DFT results

Task: estimate the r²SCAN+SOC result for As_Se in stannite Cu2CdGeSe4 (1/16 substitution) (remark: doubtful: it includes the strain energy of another functional's geometry).
Answer: substitution energy 1.02 eV

Q: What does r²SCAN+rVV10 give for the (1 0 0) surface of FeIr2Rh [I4/mmm] (t_film = 3.8 Å)?
A: The net magnetic moment is 1.03 μB/atom.

Task: estimate the PBEsol result for a thin (101)-oriented layer of CaCu4Zn4 (slab thickness of about 11 Å, surface indexed in the ordered cell).
Answer: lattice constant a 6.179 Å, lattice constant b 6.179 Å, mean distance to the nearest neighbour 2.457 Å and height between the outermost atoms 10.07 Å

Q: What does r²SCAN+rVV10 give for the (1 1 0) surface of FeRh5Ga4 [P4/mmm] (t_film = 4.2 Å)?
A: The density of states within about 0.2 eV of the Fermi level is 0.582 states/eV per atom and the largest spin moment on one atom is 3.458 μB.

Q: What does GAM give for Mg3ScNi4 [P4/mmm] (remark: doubtful: it includes the strain energy of another functional's geometry)?
A: The formation energy is -0.16 eV/atom.

Q: What does HISS give for the (1 0 1) surface of NdZnAsO [P4/nmm] (t_film = 3.6 Å)?
A: The largest spin moment on one atom is 2.845 μB.

Q: What does HSE06 give for Al_Sn (6-fold site) in PdNiAu2Sn4 [P2/m] (1/16 substitution) (remark: doubtful: it includes the strain energy of another functional's geometry)?
A: The substitution energy is -0.20 eV.

Q: What does BEEF-vdW give for the (1 0 0) surface of Mg2ZnN2 [C2/m] (t_film = 18.5 Å)?
A: The electron affinity is 3.78 eV.

Q: What does PBEsol give for the (1 1 0) surface of Heusler MnRu2Sn (t_film = 6.5 Å) (remark: not the ground state)?
A: The work function is 4.52 eV.

Q: What does rVV10 give for V_S^0 (site 1 of 2) in Hf3S4Se2 [P31m] (supercell size: 27 atoms, reference: pure elements)?
A: The formation energy is 4.04 eV.

Task: estimate the rVV10 result for V_Cl^0 (site 4 of 6) in MoNCl3 [P-1] (supercell size: 40 atoms, reference: pure elements).
Answer: formation energy 1.89 eV

Q: What does PBEsol+D3(BJ) give for Sr_Ba in BaSi2 [R-3m] (1/8 substitution) (remark: doubtful: it includes the strain energy of another functional's geometry)?
A: The substitution energy is -0.03 eV.

Q: What does PBEsol give for Bi12As4SbS23 [Cm]?
A: The lattice constant a is 19.30 Å, the lattice constant b is 10.68 Å and the lattice constant c is 13.64 Å.

Q: What does r²SCAN+rVV10 give for Co_S^0 in CoPS [Pmn2_1] (supercell size: 24 atoms, reference: pure elements)?
A: The formation energy is 3.96 eV.

Q: What does r²SCAN+SOC give for Na6CdGe2 [C2/m]?
A: The density of states within about 0.2 eV of the Fermi level is 0.069 states/eV per atom.

Q: What does LDA give for the (1 1 0) surface of ZrPd2In [P4/mmm] (t_film = 7.2 Å)?
A: The density of states within about 0.2 eV of the Fermi level is 0.779 states/eV per atom.